First-principles data

crystal, space group, case, method, remark, result
Ti3IrCo2, P-3m1, -, PBEsol, -, a 4.241 Å; unit-cell edge length c 10.38 Å
Mo4S6Se4Ta, "Cm, no. 8", "substitutional Bi impurity at the Se site (Bi_Se) (site 2 of 4), 1 of 8 replaced", r2SCAN+D3(BJ), -, a 12.75 Å; b lattice parameter 3.277 Å; unit-cell edge length c 14.73 Å; mean dopant-site bond length (CN = 3) 2.870 Å; ΔV_atom/V_atom 1.794 %
TiPd4Al3, R-3m, "(11-20) surface, 8.7 Å film", r2SCAN, -, average nearest-neighbour interatomic distance 2.592 Å; height difference between the highest and lowest nuclei in the film 6.676 Å; minimum atomic pair distance r_min 2.546 Å
CdMgTe5Zn3(11-20) surface, "R3m, no. 160", t_film = 6.6 Å, r2SCAN, -, average nearest-neighbour interatomic distance 2.639 Å; height difference between the highest and lowest nuclei in the film 5.068 Å; minimum atomic pair distance r_min 2.581 Å
TiTaSn4, I4/mcm, "Hf substituting for Ti, 1 in 4", r2SCAN+SOC, -, N(E) within ~0.4 eV of E_F 0.550 states/eV per atom
ordered Cs0.5Rb0.5S, "Imm2, no. 44", "substitutional Se impurity at the S site (Se_S), 6.25% Se doping", HSE06, -, computed largest spacing between adjacent energy levels near the Fermi level 2.709 eV; computed HOMO-LUMO energy gap ΔE_HL 2.709 eV
Au3Sn3Sr, "Pmmn, no. 59", "neutral vacant Au site (Va_Au) (7-fold site), 28-atom supercell, elemental reference states", PET-OMat-S (machine-learned potential), -, ΔE_f 0.99 eV
AgGaV, "P4/nmm, no. 129", "substitutional Ti impurity at the vanadium site (Ti_V), 1 of 8 replaced", r2SCAN, -, N(E) within ~0.4 eV of E_F 0.474 states/eV per atom
Ca5Pb3, "P63/mcm, no. 193", -, r2SCAN, -, a 9.421 Å; unit-cell edge length c 6.901 Å
KLiO(001) surface, "Cmce, no. 64", t_film = 9.6 Å, WC, doubtful: it includes the strain energy of another functional's geometry, surface energy 0.93 J/m2
Ca4O16PbY7, "Cm, no. 8", closely spaced dopants, SevenNet-l3i5+D3(BJ) (machine-learned potential), -, energy of the pair relative to the two isolated defects -0.268 eV
Mo4W3(110) surface, "C2/m, no. 12", t_film = 8.6 Å, PBEsol, -, surface energy 3.47 J/m2
Ge3Si3N8, P-6, "Bi substituting for Si, 1 in 6", TASK, "doubtful: the k-mesh, or the interpolation on it, may be too coarse", computed largest spacing between adjacent energy levels near the Fermi level 1.344 eV
Ni7Pt3(110) surface, "Pmm2, no. 25", t_film = 8.4 Å, PBEsol, -, net spin moment 0.59 μB/atom
SrNiF6, R-3m, "(11-20) surface, 10.7 Å film", r2SCAN+rVV10, -, surface energy 0.41 J/m2
CNSc4(010) surface, "C2/m, no. 12", t_film = 9.7 Å, r2SCAN, -, surface energy 1.95 J/m2
BaPtCu, P-6m2, "neutral B interstitial, 24-atom cell", r2SCAN+SOC, -, N(E) within ~0.4 eV of E_F 0.409 states/eV per atom
NbS8Ta2W, "P3m1, no. 156", "neutral vacant W site (Va_W), cell size N_atoms = 48", rVV10, -, N(E) within ~0.4 eV of E_F 0.671 states/eV per atom
Al7Co2Fe2(010) surface, "C2/m, no. 12", t_film = 3.7 Å, PBEsol+SOC, -, net spin moment 0.50 μB/atom
Cr9Co2Ir, Immm, -, PBEsol, -, mean bond length at the Co site for 14-fold coordination 2.602 Å
BaCu6SeTe6, "P2, no. 3", "substitutional I impurity at the Te site (I_Te) (site 2 of 4), 1 of 12 replaced", r2SCAN, -, a 6.932 Å; b lattice parameter 6.999 Å; unit-cell edge length c 7.076 Å; mean dopant-site bond length (CN = 3) 2.979 Å; ΔV_atom/V_atom 0.657 %
Au2NbZn3, "P4/mmm, no. 123", -, MACE-MPA-0 (machine-learned potential), -, mean atomic volume 16.1 Å³/atom
As6BGa3In2, "Pmm2, no. 25", "neutral vacant As site (Va_As) (site 2 of 6), 24-atom supercell, elemental reference states", r2SCAN, -, ΔE_f 2.53 eV
GaHfRu2Sc2, "I4/mmm, no. 139", -, PET-OMAD-S (machine-learned potential), -, mean atomic volume 16.8 Å³/atom
ordered CdS0.6Se0.4(010) surface, "Cm, no. 8", t_film = 8.4 Å, PBEsol, -, surface energy 0.37 J/m2
CuPdSn(001) surface, "I4/mmm, no. 139", t_film = 20.3 Å, HSE06, -, electron work function 4.50 eV
Ga7AlP8, Pm, "neutral H interstitial, 32-atom cell, from the pure elements", MACE-MPA-0+D3(BJ) (machine-learned potential), -, ΔE_f 1.15 eV
Pt2W(010) surface, "Immm, no. 71", t_film = 5.9 Å, r2SCAN, -, electron work function 5.02 eV
FeLaO6SnSr, "Pc, no. 7", "substitutional Sb impurity at the Sn site (Sb_Sn), 1 of 4 replaced", r2SCAN+rVV10, not the ground state; doubtful: it includes the strain energy of another functional's geometry, ΔE_sub 1.10 eV
CNiTi, "P-62m, no. 189", "substitutional Si impurity at the C site (Si_C) (next to 3 Ni and 6 Ti), 1 of 9 replaced", r2SCAN+rVV10, doubtful: it includes the strain energy of another functional's geometry, ΔE_sub 0.45 eV
ordered GaTe0.5S0.5, -, "substitutional Zn impurity at the Ga site (Zn_Ga) (next to 1 Ga and 3 Te) in a sheet, 1 of 18 replaced", PBEsol, doubtful, electron work function 4.86 eV
Cu2In4Sr3, "C2/m, no. 12", -, PET-MAD-S 1.6 (machine-learned potential), -, Hill shear modulus 24.06 GPa; E_VRH 59.85 GPa; Hill-averaged Poisson ratio 0.244; polycrystalline longitudinal elastic wave velocity v_l 3.507 km s⁻¹; S-wave velocity of the polycrystalline material 2.041 km s⁻¹; Debye temperature from elastic constants 224.3 K